At the r2SCAN level, La$_3$Pt$_4$Zn$_4$ in Immm shows a root-mean-square displacement of La along one axis at 0 K of 0.038 Å, a root-mean-square displacement of Pt along one axis at 0 K of 0.036 Å and a root-mean-square displacement of Zn along one axis at 0 K of 0.047 Å. According to r²SCAN+rVV10, NaMn(SCN)3·3H2O in P-3 has a root-mean-square displacement of Na along one axis at 0 K of 0.077 Å, a root-mean-square displacement of Mn along one axis at 0 K of 0.055 Å, a root-mean-square displacement of C along one axis at 0 K of 0.070 Å, a root-mean-square displacement of O along one axis at 0 K of 0.084 Å, a root-mean-square displacement of N along one axis at 0 K of 0.080 Å and a root-mean-square displacement of H along one axis at 0 K of 0.165 Å. At the r²SCAN+rVV10 level, BaAgTeF in P4/nmm shows a root-mean-square displacement of Ag along one axis at 0 K of 0.054 Å, a root-mean-square displacement of Ba along one axis at 0 K of 0.039 Å, a root-mean-square displacement of Te along one axis at 0 K of 0.041 Å and a root-mean-square displacement of F along one axis at 0 K of 0.067 Å. At the r²SCAN+rVV10 level, InGaSb2 in I-42d shows a root-mean-square displacement of In along one axis at 0 K of 0.043 Å, a root-mean-square displacement of Ga along one axis at 0 K of 0.046 Å and a root-mean-square displacement of Sb along one axis at 0 K of 0.040 Å. According to r2SCAN, alpha-EuB$_2$O$_4$ has a root-mean-square displacement of Eu along one axis at 0 K of 0.036 Å, a root-mean-square displacement of B along one axis at 0 K of 0.056 Å and a root-mean-square displacement of O along one axis at 0 K of 0.063 Å. At the r2SCAN level, BaVO$_2$(PO$_4$) in P2$_1$/c shows a root-mean-square displacement of Ba along one axis at 0 K of 0.039 Å, a root-mean-square displacement of V along one axis at 0 K of 0.039 Å, a root-mean-square displacement of P along one axis at 0 K of 0.042 Å and a root-mean-square displacement of O along one axis at 0 K of 0.060 Å. According to r2SCAN, Mg$_2$NiCr$_3$S$_8$ in R-3m has a root-mean-square displacement of Mg along one axis at 0 K of 0.057 Å, a root-mean-square displacement of Ni along one axis at 0 K of 0.041 Å, a root-mean-square displacement of Cr along one axis at 0 K of 0.042 Å and a root-mean-square displacement of S along one axis at 0 K of 0.051 Å. According to r2SCAN, cubic Laves phase HfCo$_2$ has a root-mean-square displacement of Hf along one axis at 0 K of 0.032 Å and a root-mean-square displacement of Co along one axis at 0 K of 0.038 Å. According to r2SCAN, Fe$_3$Ge$_2$ in R-3m has a root-mean-square displacement of Fe along one axis at 0 K of 0.040 Å and a root-mean-square displacement of Ge along one axis at 0 K of 0.040 Å. At the r2SCAN level, chalcopyrite TlCuS$_2$ shows a root-mean-square displacement of Tl along one axis at 0 K of 0.039 Å, a root-mean-square displacement of Cu along one axis at 0 K of 0.053 Å and a root-mean-square displacement of S along one axis at 0 K of 0.052 Å. According to r2SCAN, NaTm(SO$_4$)$_2$ in P2$_1$/m has a root-mean-square displacement of Na along one axis at 0 K of 0.073 Å, a root-mean-square displacement of Tm along one axis at 0 K of 0.033 Å, a root-mean-square displacement of S along one axis at 0 K of 0.042 Å and a root-mean-square displacement of O along one axis at 0 K of 0.062 Å. At the r2SCAN level, Ir$_2$S$_3$ in Pbcn shows a root-mean-square displacement of Ir along one axis at 0 K of 0.025 Å and a root-mean-square displacement of S along one axis at 0 K of 0.040 Å. At the r²SCAN+rVV10 level, MnZrTe$_3$ in P2$_1$/m shows a root-mean-square displacement of Mn along one axis at 0 K of 0.053 Å, a root-mean-square displacement of Zr along one axis at 0 K of 0.038 Å and a root-mean-square displacement of Te along one axis at 0 K of 0.038 Å. According to r2SCAN, LaGe in Cmcm has a root-mean-square displacement of La along one axis at 0 K of 0.037 Å and a root-mean-square displacement of Ge along one axis at 0 K of 0.045 Å. At the r2SCAN level, LiPdAl$_2$ in Fm-3m shows a root-mean-square displacement of Li along one axis at 0 K of 0.081 Å, a root-mean-square displacement of Pd along one axis at 0 K of 0.038 Å and a root-mean-square displacement of Al along one axis at 0 K of 0.052 Å. At the r²SCAN+U level, CoP$_2$O$_6$ in C2/c shows a root-mean-square displacement of Co along one axis at 0 K of 0.041 Å, a root-mean-square displacement of P along one axis at 0 K of 0.040 Å and a root-mean-square displacement of O along one axis at 0 K of 0.058 Å. At the r2SCAN level, ordered BeGe$_{0.5}$Si$_{0.5}$N$_2$ in I-4 shows a root-mean-square displacement of Be along one axis at 0 K of 0.057 Å, a root-mean-square displacement of Ge along one axis at 0 K of 0.031 Å, a root-mean-square displacement of Si along one axis at 0 K of 0.037 Å and a root-mean-square displacement of N along one axis at 0 K of 0.046 Å. According to r²SCAN+rVV10, Nd$_2$Te$_3$ in Pnma has a root-mean-square displacement of Nd along one axis at 0 K of 0.037 Å and a root-mean-square displacement of Te along one axis at 0 K of 0.039 Å. According to r2SCAN, MnPtSb in F-43m has a root-mean-square displacement of Mn along one axis at 0 K of 0.045 Å, a root-mean-square displacement of Pt along one axis at 0 K of 0.032 Å and a root-mean-square displacement of Sb along one axis at 0 K of 0.034 Å. According to r2SCAN, ZrMnP in Pnma has a root-mean-square displacement of Zr along one axis at 0 K of 0.033 Å, a root-mean-square displacement of Mn along one axis at 0 K of 0.039 Å and a root-mean-square displacement of P along one axis at 0 K of 0.043 Å. At the r²SCAN+U level, Ni$_2$Te$_3$O$_8$ in C2/c shows a root-mean-square displacement of Ni along one axis at 0 K of 0.041 Å, a root-mean-square displacement of Te along one axis at 0 K of 0.034 Å and a root-mean-square displacement of O along one axis at 0 K of 0.058 Å. According to r²SCAN+rVV10, sulvanite-type Cu$_3$VTe$_4$ in P-43m has a root-mean-square displacement of Cu along one axis at 0 K of 0.048 Å, a root-mean-square displacement of V along one axis at 0 K of 0.041 Å and a root-mean-square displacement of Te along one axis at 0 K of 0.039 Å. At the r2SCAN level, Mg$_3$Ta$_2$O$_8$ in Cmce shows a root-mean-square displacement of Mg along one axis at 0 K of 0.050 Å, a root-mean-square displacement of Ta along one axis at 0 K of 0.029 Å and a root-mean-square displacement of O along one axis at 0 K of 0.055 Å. According to r2SCAN, ZnSnP2 in P-4m2 has a root-mean-square displacement of Zn along one axis at 0 K of 0.047 Å, a root-mean-square displacement of Sn along one axis at 0 K of 0.037 Å and a root-mean-square displacement of P along one axis at 0 K of 0.048 Å. At the r2SCAN level, LaGeSbO$_6$ in P312 shows a root-mean-square displacement of La along one axis at 0 K of 0.035 Å, a root-mean-square displacement of Ge along one axis at 0 K of 0.034 Å, a root-mean-square displacement of Sb along one axis at 0 K of 0.030 Å and a root-mean-square displacement of O along one axis at 0 K of 0.055 Å. According to r2SCAN, InO in I4/mmm has a root-mean-square displacement of In along one axis at 0 K of 0.036 Å and a root-mean-square displacement of O along one axis at 0 K of 0.056 Å. At the r2SCAN level, Mo9Se11 in P63/m shows a root-mean-square displacement of Mo along one axis at 0 K of 0.036 Å and a root-mean-square displacement of Se along one axis at 0 K of 0.043 Å. At the r2SCAN level, ZrNi$_4$Zn in F-43m shows a root-mean-square displacement of Zr along one axis at 0 K of 0.036 Å, a root-mean-square displacement of Ni along one axis at 0 K of 0.041 Å and a root-mean-square displacement of Zn along one axis at 0 K of 0.046 Å. According to r²SCAN+U, ZnScMo$_3$O$_8$ in Cc has a root-mean-square displacement of Zn along one axis at 0 K of 0.041 Å, a root-mean-square displacement of Sc along one axis at 0 K of 0.042 Å, a root-mean-square displacement of Mo along one axis at 0 K of 0.033 Å and a root-mean-square displacement of O along one axis at 0 K of 0.054 Å. At the r²SCAN+rVV10 level, Rb$_3$Cu$_2$Cl$_7$ in Ccce shows a root-mean-square displacement of Rb along one axis at 0 K of 0.055 Å, a root-mean-square displacement of Cu along one axis at 0 K of 0.050 Å and a root-mean-square displacement of Cl along one axis at 0 K of 0.063 Å. According to r2SCAN, La2MgPtO6 in P21/c has a root-mean-square displacement of La along one axis at 0 K of 0.033 Å, a root-mean-square displacement of Mg along one axis at 0 K of 0.047 Å, a root-mean-square displacement of Pt along one axis at 0 K of 0.025 Å and a root-mean-square displacement of O along one axis at 0 K of 0.057 Å. According to r2SCAN, AgCuGa$_2$Se$_4$ in I-4 has a root-mean-square displacement of Ag along one axis at 0 K of 0.052 Å, a root-mean-square displacement of Cu along one axis at 0 K of 0.056 Å, a root-mean-square displacement of Ga along one axis at 0 K of 0.045 Å and a root-mean-square displacement of Se along one axis at 0 K of 0.043 Å.